Simulation summary

Calculations on In3AlP3As (Cm) (+1.2% biaxial strain in the (010) plane) with DFT (PBEsol) yield a calculated minimum direct band gap of 0.701 eV.